[GGA-PBEsol] PtNi₂Cu₃ (P3m1), (112̄0) facet, 6.5 Å film: work function φ = 4.77 eV
[HSE] In6As5Sb (P-1), Se substituting for As (site 2 of 3), 1 in 10 (remark: doubtful: it includes the strain energy of another functional's geometry): energy of substitution = -1.05 eV
[WC] CoNi₂Si₃ (P4/mmm): 589 nm reflectivity = 52.59 %, index of refraction n for 589 nm light = 2.531, extinction coefficient κ (λ = 589 nm) = 2.981, index of refraction n for 193 nm light = 2.823, extinction coefficient κ (λ = 193 nm) = 3.870
[r²SCAN] ordered ZnS₀.₂₅Se₀.₅Te₀.₂₅ (Amm2): unit cell dimension a = 4.043 angstrom, cell parameter along the b axis = 8.084 angstrom, c-axis length = 11.42 angstrom
[DFT-LDA] ordered AgGaS₀.₅Te₁.₅ (C2): calculated max. energy gap near EF = 0.274 eV, calculated occupied-unoccupied gap = 0.274 eV
[r²SCAN] Sc₃O (P6₃22): electronic DOS in a window of about ±0.4 eV centered on the Fermi energy = 1.169 states/eV per atom
[r²SCAN] ordered Sn₀.₇₅Ge₀.₂₅C (P4̄3m): formation energy from the elements = 0.65 eV/atom
[r²SCAN] half-Heusler TiRhSb (F-43m), (110) surface, 8.6 Å film: calculated direct band gap = 0.294 eV